DFT results

- monoclinic In2GaSb3 (Cc): PBE Debye temperature from elastic constants 203.8 K
- bcc Fe: r²SCAN Debye temperature from elastic constants 432.9 K; vs experiment: Debye temperature 453 K (calorimetric, fit to whole heat capacity curve)
- tetragonal ordered CdSe0.5Te0.5 (P-4m2): LDA Debye temperature from elastic constants 174.5 K
- tetragonal In2AlP2Sb (I-4m2): PW91 Debye temperature from elastic constants 279.5 K
- orthorhombic In4AlP4As (Imm2): GFN1-xTB (tight binding) Debye temperature from elastic constants 259.5 K
- cubic SrPbO3 (Pm-3m): SevenNet-0 (machine-learned potential) Debye temperature from elastic constants 378.0 K
- monoclinic In3Ga3P4Sb2 (Cm): PET-MAD-S 1.6+D3(BJ) (machine-learned potential) Debye temperature from elastic constants 289.6 K
- RbMgBi (P4/nmm): PBEsol Debye temperature from elastic constants 160.0 K